Simulation summary

At the r2SCAN meta-GGA level, W on Ga's site in zinc-blende GaAs (F-43m) (remark: this charge state isn't settled) shows a distance between W and its nearest neighbor As in the 0 charge state of 2.44 angstrom and an off-centre displacement of the W atom at charge 0 of 0.02 angstrom.